First-principles data

YZn4Ga2 [Cmmm], at 5 GPa by r²SCAN -> atomic volume 16 Å³ per atom
Al2Zr2TeSe [P4mm], +2% biaxial strain in the (110) plane by LDA -> atomic volume 21 Å³ per atom